DFT results

Task: estimate the GGA-PBEsol result for tetragonal Al2Mo5Ru (space group P-4m2) (+1.6% biaxial strain in the (110) plane, other dimensions held) (remark: doubtful).
Answer: density of states within about 0.2 eV of the Fermi energy 0.613 states/eV per atom

Task: estimate the LDA result for CuF (space group Fm-3m).
Answer: density of states within about 0.2 eV of the Fermi energy 0.972 states/eV per atom and mean Fermi velocity ⟨vF⟩ 1.668 10⁵ m/s

Q: What does revPBE give for orthorhombic ordered Ta0.5Nb0.5N (space group Pmc21)?
A: The density of states within about 0.2 eV of the Fermi energy is 0.294 states/eV per atom.

Q: What does GGA-PBEsol give for hexagonal Be3InPSb2 (space group P-6m2)?
A: The density of states within about 0.2 eV of the Fermi energy is 0.243 states/eV per atom.

Q: What does GGA-PBE give for Mn3Fe3GaSi (space group R3m) (+1% uniaxial strain along [0001]) (remark: doubtful)?
A: The density of states within about 0.2 eV of the Fermi energy is 0.574 states/eV per atom, the spin polarisation near the Fermi level is 70.43 %, the largest local magnetic moment (spin contribution) is 2.493 μ_B, the strain energy per atom is 1.122 meV atom⁻¹ and the stress along the uniaxial loading direction (positive for tension) is 3.230 GPa.

Q: What does LAK give for PtPd2 (space group I4/mmm)?
A: The density of states within about 0.2 eV of the Fermi energy is 1.920 states/eV per atom.

Task: estimate the r²SCAN result for tetragonal CNNi2 (space group P4/mmm).
Answer: density of states within about 0.2 eV of the Fermi energy 0.743 states/eV per atom and mean Fermi velocity ⟨vF⟩ 3.725 10⁵ m/s

Q: What does GGA-PBEsol give for rhombohedral Au6HgSn (space group R-3m)?
A: The density of states within about 0.2 eV of the Fermi energy is 0.281 states/eV per atom.

Q: What does GGA-PBEsol give for hexagonal I2MoP2V (space group P-6m2) (at 0.5 GPa)?
A: The density of states within about 0.2 eV of the Fermi energy is 0.912 states/eV per atom, the spin polarisation near the Fermi level is 57.38 % and the largest local magnetic moment (spin contribution) is 1.378 μ_B.

Q: What does LDA give for CaF2-type nickel disilicide?
A: The density of states within about 0.2 eV of the Fermi energy is 0.303 states/eV per atom and the mean Fermi velocity ⟨vF⟩ is 7.005 10⁵ m/s.

Q: What does WC give for tetragonal Cu2LaSi2 (space group I4/mmm)?
A: The density of states within about 0.2 eV of the Fermi energy is 0.282 states/eV per atom.

Task: estimate the GGA-PBEsol result for antiperovskite AlCLa3 (on the lattice of La3InC).
Answer: density of states within about 0.2 eV of the Fermi energy 0.805 states/eV per atom

Q: What does LDA give for a sheet of TiSnSSe3?
A: The density of states within about 0.2 eV of the Fermi energy is 0.201 states/eV per atom.

Q: What does GGA-PBEsol give for rock-salt tantalum carbide (space group Fm-3m)?
A: The density of states within about 0.2 eV of the Fermi energy is 0.315 states/eV per atom and the mean Fermi velocity ⟨vF⟩ is 9.576 10⁵ m/s.

Q: What does revPBE give for TaOTe (space group Pmn21)?
A: The density of states within about 0.2 eV of the Fermi energy is 0.613 states/eV per atom.

Q: What does GGA-PBE give for rhombohedral AgSeTeZr (space group R3m) (at 8 GPa)?
A: The density of states within about 0.2 eV of the Fermi energy is 0.568 states/eV per atom and the mean Fermi velocity ⟨vF⟩ is 4.445 10⁵ m/s.

Task: estimate the optB88-vdW result for Cd (space group I4/mmm).
Answer: density of states within about 0.2 eV of the Fermi energy 0.320 states/eV per atom, mean Fermi velocity ⟨vF⟩ 13.93 10⁵ m/s, Voigt–Reuss–Hill shear modulus 9.32 GPa, VRH Young's modulus 25.95 GPa and Poisson's ratio (Voigt–Reuss–Hill average) 0.393
In the lab, Cd (P63/mmc) shows a shear modulus of 24 GPa (polycrystal, 298 K), a Young's modulus of 63 GPa and a Poisson's ratio of 0.3 (isotropic).

Q: What does LDA give for orthorhombic ordered ZnS0.25Se0.75 (space group Pmm2) (remark: doubtful: the average over energy may be far from the value at the Fermi level itself, and can even change the other way)?
A: The density of states within about 0.2 eV of the Fermi energy is 0.187 states/eV per atom.

Task: estimate the LDA result for CoPdSi2 (space group Pmc21) (on the lattice of PtPdSi2).
Answer: density of states within about 0.2 eV of the Fermi energy 0.351 states/eV per atom

Task: estimate the optB88-vdW result for trigonal Pt2Se6Sn (space group P-3m1).
Answer: density of states within about 0.2 eV of the Fermi energy 0.162 states/eV per atom

Task: estimate the rSCAN result for orthorhombic HgSeSnTe (space group Pmm2) (+4.5% uniaxial strain along [010]).
Answer: density of states within about 0.2 eV of the Fermi energy 0.203 states/eV per atom, mean Fermi velocity ⟨vF⟩ 6.848 10⁵ m/s and stress along the uniaxial loading direction (positive for tension) 3.060 GPa

Task: estimate the r²SCAN result for tetragonal Ga2RhRu (space group P4/mmm).
Answer: density of states within about 0.2 eV of the Fermi energy 0.290 states/eV per atom and mean Fermi velocity ⟨vF⟩ 7.343 10⁵ m/s

Q: What does GGA-PBEsol give for orthorhombic IrPtW2 (space group Pmm2) (+1% uniaxial strain along [010])?
A: The density of states within about 0.2 eV of the Fermi energy is 0.479 states/eV per atom, the mean Fermi velocity ⟨vF⟩ is 5.493 10⁵ m/s, the strain energy per atom is 2.610 meV atom⁻¹ and the stress along the uniaxial loading direction (positive for tension) is 5.686 GPa.

Q: What does rev-vdW-DF2 give for NiMgN2Cl2 (space group Amm2)?
A: The density of states within about 0.2 eV of the Fermi energy is 0.369 states/eV per atom.